First-principles data

Crystal & Functional & Remark & Result \\
\hline
interstitial hydrogen in amorphous InGaZnO$_{4}$ & DFT (r2SCAN) & a learned potential made the glass; not checked against measurements; leaves out levels buried in the valence band; some of its traps are shallow in r2SCAN, and may ionise in a larger cell & standard deviation over sites of the filled Kohn-Sham defect level (charge -1, as a hydroxyl beside two trapped electrons) 0.37 eV \\
O-site vacancy in 5:1 In:Zn amorphous oxide (cation atomic ratio) & hybrid DFT (HSE06) & a learned potential made the glass; probably too shallow; leaves out levels buried in the valence band; some of its traps are shallow in r2SCAN, and may ionise in a larger cell & site-to-site spread (SD) of the occupied defect Kohn-Sham eigenvalue, charge state 0 0.36 eV \\
interstitial H in amorphous In-Zn oxide (In:Zn = 1:3) & DFT (r2SCAN) & a learned potential made the glass; not checked against measurements; leaves out levels buried in the valence band; some of its traps are shallow in r2SCAN, and may ionise in a larger cell & standard deviation over sites of the filled Kohn-Sham defect level (charge -1, as a hydroxyl beside two trapped electrons) 0.26 eV \\
V_O defect in amorphous In-Ga-Zn oxide, In/Ga/Zn = 5/1/3 & HSE06 (relaxed in HSE06) & a learned potential made the glass; probably too shallow; leaves out levels buried in the valence band; some of its traps are shallow in r2SCAN, and may ionise in a larger cell & site-to-site spread (SD) of the occupied defect Kohn-Sham eigenvalue, charge state 0 0.30 eV \\
single hydrogen atom at an oxygen vacancy site in amorphous In-Ga-Zn oxide, cation ratio In:Ga:Zn = 2:1:3 & DFT (r2SCAN) & a learned potential made the glass; not checked against measurements; leaves out levels buried in the valence band; some of its traps are shallow in r2SCAN, and may ionise in a larger cell & site-to-site spread (SD) of the occupied defect Kohn-Sham eigenvalue, charge state -1 0.26 eV \\